First-principles data

AlK₃O₃ (C2/m, monoclinic) by r²SCAN → ε_∞ (r2SCAN) 2.60
NbTaCu₆Te₈ (P4̄m2, tetragonal) by r²SCAN → ε_∞ (r2SCAN) 8.71